Calculated properties

IrAsTe (P213), (001) facet, 9.2 Å film; mBEEF; electron affinity (EA) 4.95 eV
WN2 (P6422), (10-11) facet, 11.9 Å film; r²SCAN; electron affinity (EA) 4.82 eV
SnCs2BrI3 (Immm), (100) facet, 14.4 Å film; PBEsol; electron affinity (EA) 3.25 eV
SnCu2S3 (Imm2), (010) facet, 22.8 Å film; PBEsol; electron affinity (EA) 4.77 eV